Calculated properties

formula, symmetry, case, method, remark, shortest O-B distance [Å], distance of O from the nearest ideal B site (a vacated one) [Å]
NbB2, P6/mmm, "O trapped at a vacancy of B, O next to 1 B", r2SCAN, "the real crystal is probably full of vacancies, unlike this ideal one", 1.38, 0.79